First-principles data

## Ga2SbS4 (P4/nnc)
DFT-r2SCAN results
gap slope with pressure: -15.3 meV/GPa
calculated gap slope with log volume: 0.37 eV
calculated least direct gap slope with log volume: -0.96 eV
hydrostatic bulk modulus: 24.4 GPa

## Ag6ZrF12 (R-3)
DFT-r2SCAN results
net magnetic moment: 0.11 μB/atom

## TcH3C2O2Cl2 (P-1)
r²SCAN+rVV10 shifted to the HSE06 gap results
refractive index at 589 nm (at 55° from b): 1.88
refractive index at 589 nm (at 35° from b): 2.12
refractive index at 589 nm (at 22° from a): 2.44

## CsPbPS4 (Pnma)
r²SCAN+rVV10 results
electrons per atom (filled shells, Cs 5p): 6.0
band centre from the valence band top (filled shells, Cs 5p): -7.49 eV
electrons per atom (filled shells, Pb 6s): 2.0
band centre from the valence band top (filled shells, Pb 6s): -6.45 eV
electrons per atom (filled shells, Pb 6p): 1.4
electrons per atom (filled shells, P 3p): 2.8

## NbAu2 (P6/mmm)
DFT-r2SCAN results
elastic constant (C11): 317 GPa
elastic constant (C12): 167 GPa
elastic constant (C13): 100 GPa
elastic constant (C33): 401 GPa
elastic constant (C44): 43.3 GPa

## La8Ru2Ir3 (C2/m)
DFT-r2SCAN results
volume: 30.9 Å³/atom

## Sc3PbB (Pm-3m)
DFT-r2SCAN results
sunlight absorbed by an opaque piece: 51 %
daylight through a 10 nm film: 24 %
mean interband ε2 from 800 to 2500 nm: 17

## Zr4PTe5 (C2/m)
r²SCAN+rVV10 results
states at the Fermi level: 0.31 per eV per atom